DFT results

With HSE06-D3(BJ)//r²SCAN+rVV10, we obtain for the reaction O-Co(EtCp)* + H2O → O-Co(OH)* + EtCpH (co-reactant's ligand exchange; following O-H* + Co(EtCp)2 → O-Co(EtCp)* + EtCpH; the grafted Co is bonded to one O and one OH of the surface) on hydroxylated α-cristobalite SiO2(101) with 4.9 single silanols per nm² (A = 1.63 nm² per surface cell) (remark: r2SCAN+rVV10 missed its lab check on barriers; a spin crossing wasn't calculated; its electronic state is in doubt) an energy barrier measured from the adsorbed state of 0.68 eV and an energetic span of the reaction path, desorption included (largest rise from any state to a later one) of 1.14 eV.